Simulation summary

Within GGA-PBEsol, BaSrSi₄ (barium strontium silicide) in P2/m (+1.5% (010) biaxial strain) is found to have a volume of 24.3 Å³/atom.